DFT results

Calculations on a substitutional Hf impurity at the Ge site (Hf_{Ge}) in ordered Ge0.25Si0.75 in No. 115 (alloy with ordered site occupancies) with DD-RSH-CAM (remark: this method missed its lab check) yield an only stable charge of 0.00 e.

Calculations on a substitutional Cr impurity at the Sn site (Cr_{Sn}) in alpha-tin monoxide in No. 129 with DD-RSH-CAM (remark: a further charge may be stable; this method missed its lab check) yield an only stable charge of 0.00 e.